With r²SCAN+U, we obtain for In$_{2}$USnBr$_{8}$ in P$\bar{1}$ a calculated band gap of 1.10 eV.